DFT results

r²SCAN run on rhombohedral Ru3PtAl4 in #166 finished: elastic constant (C11) = 398 GPa, elastic constant (C12) = 136 GPa, elastic constant (C13) = 134 GPa, elastic constant (C33) = 394 GPa, elastic constant (C44) = 134 GPa, elastic constant (C14) = 4.5 GPa
r²SCAN run on tetragonal MnRhIr6 in #123 finished: elastic constant (C11) = 510 GPa, elastic constant (C12) = 224 GPa, elastic constant (C13) = 213 GPa, elastic constant (C33) = 503 GPa, elastic constant (C44) = 228 GPa, elastic constant (C66) = 225 GPa